Simulation summary

With r²SCAN on r²SCAN+rVV10 geometries, we obtain for the reaction Si-Si + HCl → Si-Cl + H-Si of one molecule with one Si-Si bond in Si₄₀C₄₄H₆₀ model of a-SiC:H at 42 at% H (for cleavage of one 2.4 Å bond chosen for its low TS energy, with attack on Si bound to 3 C and 1 Si, the leaving-group Si joined to 3 C and 1 Si at 96°, 101° and 118° to the cleaved bond) (remark: the same calculation in r2SCAN+rVV10 missed its lab check on reaction energies; the glass is a bond-switching model; other bonds change too) an E(product) − E(empty glass) − E(free molecule) of -0.07 eV.
With r²SCAN+rVV10, we obtain for the reaction Si-H + NH3 → Si-NH2 + H2 of one molecule with one Si-H bond in hydrogenated amorphous silicon carbonitride (SiCN:H) with 39% H (modelled as Si36N22C28H54) (at one 1.49 Å bond picked as typical, with the attacked Si bonded to 2 H and 2 C, and the leaving H to 1 Si) (remark: this method missed its lab check on reaction energies; the glass is a bond-switching model; includes a lasting rearrangement of the glass) an E_products − E_reactants (free molecule and empty glass as reactants, byproduct removed to the gas phase) of -0.41 eV.
Calculations on Fe on Al's site in wurtzite AlN [P63mc] (charge -1, 4 unpaired electrons, no free-carrier scattering, 1e20 defects/cm³) with r²SCAN + T-matrix and Boltzmann transport (remark: this method missed its lab check on dopants that give free carriers; leaves out scattering by the defect's spin or reorientation) yield a mean inverse phonon lifetime at 2 THz from the defect mass difference alone of 0.14 ns⁻¹, a mean inverse phonon lifetime at 3 THz from the defect mass difference alone of 0.87 ns⁻¹, a mean inverse phonon lifetime at 4 THz from the defect mass difference alone of 3.7 ns⁻¹, a mean inverse phonon lifetime at 6 THz from the defect mass difference alone of 53 ns⁻¹, a mean inverse phonon lifetime at 8 THz from the defect mass difference alone of 53 ns⁻¹ and a mean inverse phonon lifetime at 12 THz from the defect mass difference alone of 41 ns⁻¹.
Calculations on N replacing O adjacent to Si replacing Ga in beta-gallium oxide (charge 0, on the O site with 4 Ga at 1.87 to 2.07 Å and the Ga site with 4 O at 1.84 to 1.87 Å, atom: Si with 3 O at 1.67 Å and 1 N at 1.70 Å, part of the defect) with r2SCAN meta-GGA yield a ground-state partial charge on silicon from Bader analysis of 3.16 e.
With rev-vdW-DF2, we obtain for the reaction Ru(CH2CHCHCH2)(PhEt)* → Ru(cyclo[C(CHCH3)CHCHCHCHCH])(CH2CHCHCH2)* + H* on Ru(0001) precovered with 7.5 NH per nm² (1.59 nm² cell, PhEt: ethylbenzene) (remark: this method missed its lab check on clean surfaces' barriers) an activation energy from the adsorbed reactant of 0.65 eV, a TS energy vs. gas-phase reactant of -0.45 eV and a TS energy shift, covered minus clean surface, gas-referenced of 2.48 eV.
Calculations on the reaction MoOCl4(g) + 2 SiH4(g) → Mo(s) + 2 SiCl2(g) + 4 H2(g) + 1/2 O2(g) with r²SCAN+rVV10//rev-vdW-DF2 (remark: this method missed its lab check, putting depositions too far uphill) yield a reaction energy (electronic) of 3.34 eV, a reaction free energy ΔG(T = 200 °C, p_i = 1 bar for each gas) of 0.91 eV, a reaction free energy ΔG(T = 300 °C, p_i = 1 bar for each gas) of 0.44 eV and a reaction free energy ΔG(T = 400 °C, p_i = 1 bar for each gas) of -0.02 eV.
Calculations on ClF3 adsorbed on hydroxylated wurtzite ZnO(10-10), with 3.0 terminal OH, 3.0 bridging OH and 3.0 H2O per nm² (coverage 0.75 per nm², intact) with r²SCAN+rVV10 (remark: not checked against measurements; partly dissociated, with a bond stretched by over 18%; at best metastable, as a reacted form is lower in r2SCAN+rVV10; a bond of the surface opens) yield an energy of adsorption, negative when adsorption is favorable of -1.23 eV.
Calculations on the mean line of the regular Ti atoms inside the electrode in a stack of TiN(001)/a-HfO₂/a-SiO₂/TiN(001) with 1.7 nm⁻² of excess O with PBEsol on r²SCAN geometries (remark: one small model of the interface) yield a standard deviation of per-atom Ti 2p shifts in the initial-state approximation of 0.04 eV.
Calculations on the gas-phase dissociative electron attachment e⁻ + GeEtCl → GeEt⁻ + Cl with r²SCAN-D4//ωB97X-D3(BJ) (remark: not checked against measurements) yield a thermodynamic energy threshold E_thr at 0 K of 3.17 eV.
Calculations on interstitial Ta in 2H-tungsten disulfide (Δμ_i = 0 for all elements, relative to the elemental phases) with r²SCAN+rVV10 with HSE06 band edges (remark: a lower state may be missing; not checked against measurements) yield an E_form (E_F at midgap) of 4.41 eV and a lowest-formation-energy charge state at midgap of 2 e.
With a collision-limit estimate on CCSD(T)//PBE0-D3(BJ), we obtain for the gas-phase reaction Zr(OMe)4(NH3) → Zr(OMe)4 + NH3 (remark: not checked against measurements) an upper-limit estimate of log10(k_∞ / s⁻¹) at T = 200 °C of 10.3, an upper-limit estimate of log10(k_∞ / s⁻¹) at T = 300 °C of 11.3 and an upper-limit estimate of log10(k_∞ / s⁻¹) at T = 400 °C of 12.0.
Calculations on a missing N atom in sinoite (disilicon dinitride oxide) (charge 0, spin 1/2, about C1 symmetry, nucleus: N with 3 Si at 1.71 to 1.73 Å, 1.72 Å from the atom with the most spin) with HSE06 hybrid DFT (remark: a lower, rearranged state exists; the state is in doubt) yield a ¹⁴N A-tensor eigenvalue of smallest magnitude of 16.2 MHz, a ¹⁴N HFC principal value A_ii (second largest in magnitude) of 16.6 MHz, an A(¹⁴N) principal value (largest in magnitude) of 21.9 MHz and a core spin-polarisation contribution to the ¹⁴N Fermi contact term of -1.21 MHz.
Calculations on a missing Ga atom in cubic gallium arsenide (charge -1, spin 1, about C3v symmetry, nucleus: As with 3 Ga at 2.44 to 2.46 Å, with the most spin, mean of 3 alike) with PBEsol on HSE06 geometries (remark: probably depends on the cell's size) yield an atomic spin population (Voronoi partitioning) of 0.255 electrons.
Calculations on Cu replacing Al in corundum (alumina) (charge 0, spin 1, about C3 symmetry, nucleus: Al with 6 O at 1.86 to 1.97 Å, 2.79 Å from the atom with the most spin, mean of 3 alike) with r²SCAN on HSE06 geometries yield a ²⁷Al quadrupolar coupling constant of 1.47 MHz and an atomic spin population (Voronoi partitioning) of -0.002 electrons.
With a collision-limit estimate on CCSD(T)//PBE0-D3(BJ), we obtain for the gas-phase reaction [Sr(OEt)2]2 → 2 Sr(OEt)2 (remark: not checked against measurements) an upper-limit estimate of log10(k_∞ / s⁻¹) at T = 200 °C of -8.7, an upper-limit estimate of log10(k_∞ / s⁻¹) at T = 300 °C of -3.6 and an upper-limit estimate of log10(k_∞ / s⁻¹) at T = 400 °C of 0.0.
Calculations on [FeCl(OH)(H₂O)₄]⁰(aq) (octahedral geometry, quintet state) with B3LYP-D4/C-PCM with no outer waters yield a bond distance R(Fe–Cl) of 2.440 Å, a Fe–OH bond length of 1.951 Å, a r_min(Fe–O_water) of 2.253 Å and a longest Fe–O(aqua) distance of 2.294 Å.
Calculations on the reaction NH2N(CH3)2(g) → NH2* + N(CH3)2* (dissociative adsorption; NH2 goes to the N atom and N(CH3)2 to the Ga atom) at two top atoms that surface each other across a trough (bare Ga and bare N) on adsorbate-free GaN(10-10) (1.32 nm² supercell) with transition-state theory on HSE06-D3(BJ)//r²SCAN+rVV10 (remark: r2SCAN+rVV10 missed its lab check on barriers) yield a log10 of the number of barrier crossings per second per free site from the gas at 1 Torr, 700 °C of -1.8, a log10 of the number of barrier crossings per second per free site from the gas at 1 Torr, 900 °C of -1.2, a log10 of the number of barrier crossings per second per free site from the gas at 1 Torr, 1100 °C of -0.7, a log10 k (s⁻¹) for barrier crossing from the adsorbed state, 700 °C of 0.3, a log10 k (s⁻¹) for barrier crossing from the adsorbed state, 900 °C of 2.8 and a log10 k (s⁻¹) for barrier crossing from the adsorbed state, 1100 °C of 4.6.
Calculations on the gas-phase reaction RhCp(CO)2 + NH3 → Rh(NH2)(CO)2 + CpH with ωB97M(2)//PBE0-D3(BJ) (remark: not checked against measurements) yield a reaction enthalpy at 298 K of 205.7 kJ mol⁻¹.
With ωB97M-V/SMD//B3LYP-D4, we obtain for Si–N bond scission by aqueous HF/HCl in the SiN_x model cluster Si(NH₂)₂(OH)-NHSiH₃ (with 3 extra water molecules treated explicitly, 1 mol L⁻¹ preassembled etchant, via an associative pathway) (remark: this method missed its lab check; the vibrations don't confirm a saddle) a ΔE‡_elec (separated reactants → TS2, Si–O bond formation) of -167.2 kJ mol⁻¹.
With r²SCAN+rVV10 with PBEsol's Born charges and ε∞, we obtain for Ce-substituted perovskite SrTiO₃ (1 Ce on Ti sites per 4 formula units) (stress-free, space group P1, pseudocubic axes a ≤ b ≤ c, single domain at 0 K and fixed strain) (remark: this method missed its lab check; seems to include a switch that may be irreversible; the cell is polar, so this may be a frozen ferroelectric's response; omits the quantum motion that keeps real SrTiO3 non-polar) an effective dielectric constant along the b axis over a ±1 MV/cm field range of 198, an induced polarization along b at 1 MV/cm (stiffer sense) of 4.18 μC/cm2, an energy stored per unit volume in a 1 MV/cm field along the stiffer of the ±b directions of 1.99 J/cm³, an induced polarization along b at 1 MV/cm for the field polarity with the larger response of 30.64 μC/cm2 and an ESD at 1 MV/cm along b (softer bias polarity) of 3.85 J/cm³.
With detailed balance with unit sticking on rev-vdW-DF2, we obtain for CH₃C(CH₃)O adsorbed on the W(110) surface (remark: this method missed its lab check on binding energies) a common logarithm of the desorption rate coefficient k_des in s⁻¹ at 200 °C of -2.2, a common logarithm of the desorption rate coefficient k_des in s⁻¹ at 300 °C of 1.3 and a common logarithm of the desorption rate coefficient k_des in s⁻¹ at 400 °C of 3.8.
With ωB97M-V//ωB97X-D3(BJ), we obtain for dissociative ionization of gaseous Ga(NH₂)₃ by electron impact to give Ga(NH₂)₂ + NH₂⁺ + 2 e⁻ (remark: not checked against measurements) a thermodynamic energy threshold E_thr at 0 K of 14.93 eV.
With transition-state theory on rev-vdW-DF2//r²SCAN+rVV10, we obtain for the reaction OctSH → C8H17S* + H* (by S-H scission, opening one of the surface's Si-O bonds; OctSH = 1-octanethiol) on model SiOCH: methylated a-SiO₂, 2.8 Si-CH₃ nm⁻², 1.4 OH nm⁻² (2.90 nm² periodic slab, gas held at 10 Pa) (remark: this method missed its lab check on sticking probabilities; one patch of a glass that a learned potential made; the slab may have a lower form) an Arrhenius parameter E_a for the rate constant from the adsorbed state at 250 °C of 1.36 eV, a lg(k/s⁻¹) for the reaction starting from the adsorbed state, 250 °C of -0.8, a log10 k_r (reverse reaction, k_r in s⁻¹) at 250 °C of 5.0 and a lg(r_f / s⁻¹) per site, reverse reaction excluded, T = 250 °C of -8.2.
Calculations on the band of the torsion of OH bonded to Hf (one mode per cell) at the reacting site before the step (O)2HfCl2* + H2O → (O)2HfCl(OH)* + HCl (earlier: HfCl4 binds at O-H and loses Cl as HCl, then the grafted group loses Cl as HCl to another O-H) on hydroxylated monoclinic HfO2(-111), with 2.3 terminal OH and 2.3 bridging OH per nm² (1.3 nm² cell) with rev-vdW-DF2 (remark: not checked against measurements) yield an out-of-plane IR intensity per cell of 26 km/mol.
With r²SCAN on rescaled PBEsol geometries, we obtain for a suspended (110)-oriented film, 3.99 nm in thickness, of cobalt aluminide [Pm-3m] (number of atomic layers: 20, T: 300 K, transport axis: [1-10]) (remark: not checked against measurements) a width-normalised Sharvin conductance G_Sh/W of 17.1 G₀/nm, a Sharvin conductance per unit area of 0.333 ×10¹⁵ S/m², a ballistic G/A as a fraction of the bulk value of 0.878 and a conductivity relative to bulk at the same constant relaxation time of 0.715.
With r²SCAN+rVV10, we obtain for a full inhibitor layer of methanesulfonic acid (bound by MeSO3H → CH3SO3* + ½ H2) on TiN(100) (clean surface) (1.78 nm² surface unit cell, packing density 5.6 molecules/nm²) an electron work function of 4.00 eV.
Calculations on interstitial Co in 4H-silicon carbide [P6₃mc] (spin state with total moment 2 μB for defect charge +1 and 1 μB for defect charge 0, metastable form of the defect at charge +1) with r2SCAN meta-GGA (remark: one charge is never the lowest (negative U); such barriers missed their lab check, and real ones can be far lower) yield an activation barrier for capture of an electron at charge +1, Marcus model of 0.88 eV, a classical activation energy for hole capture at charge 0, from the CC diagram of 0.37 eV and an E_b (Marcus), hole capture, q = 0 of 0.18 eV.
Calculations on an O atom (bonded to 2 In and 2 Zn at 1.95 to 2.28 Å) in amorphous InGaZnO₄ with a low mass density of 5.53 g cm⁻³ (undefected host, quenched structure no. 8) with r²SCAN with semicore states (remark: such values missed their lab check; a learned potential made the glass) yield a ¹⁷O NMR quadrupolar coupling parameter C_Q of 2.94 MHz.
Calculations on the reaction CH3NCH* → CH3NC* + H* on Co/Si-terminated CoSi(100) with harmonic transition-state theory on r²SCAN+rVV10//rev-vdW-DF2 (remark: the same calculation in rev-vdW-DF2 missed its lab check on barriers; the slab's lower magnetic state isn't used) yield a log10 of the forward rate constant in s⁻¹ at 200 °C of 5.3, a log10 of the forward rate constant in s⁻¹ at 300 °C of 7.0, a log10 of the forward rate constant in s⁻¹ at 400 °C of 8.2 and a log10 of the reverse rate coefficient in s⁻¹ per surface site at 300 °C, for unit coverages of the reacting species of 6.8.
With harmonic transition-state theory on r²SCAN+rVV10//rev-vdW-DF2, we obtain for the reaction CH2N* → CH2* + N* on Al-terminated γ-TiAl(110) (remark: the same calculation in rev-vdW-DF2 missed its lab check on barriers; the slab's lower magnetic state isn't used) a log10 of the forward rate constant in s⁻¹ at 200 °C of -0.1, a log10 of the forward rate constant in s⁻¹ at 300 °C of 2.2, a log10 of the forward rate constant in s⁻¹ at 400 °C of 3.8 and a log10 of the reverse rate coefficient in s⁻¹ per surface site at 300 °C, for unit coverages of the reacting species of -9.2.
With HSE06-D3(BJ)//r²SCAN+rVV10 with a ωB97M-V cluster correction, we obtain for the etch step (*Si)2Si(OH)2 + H2O(g) + H2O(g) → (*Si)Si(OH)3 + *SiH + H2O(g) (H2O breaking the Si-Si back bond, with a second H2O as the proton's relay; once the site has reacted with 1 H2O) on Si(111), with one H on each top Si atom (1.15 nm² cell) (remark: not checked against measurements) a combined adsorption energy of the two reactant molecules before reaction (negative = exothermic) of -0.88 eV.
Calculations on an unsupported (100) slab of rutile TiO₂ (space group P42/mnm) containing 6 cation layers (2×2 cell of area 54 Å², 3 O on each side replaced one-for-one with NH) with PBEsol on r²SCAN+rVV10 geometries (remark: not checked against measurements; sensitive to the arrangement of H) yield an absolute electrostatic potential energy difference between the vacuum regions on either side of the slab of 0.03 eV.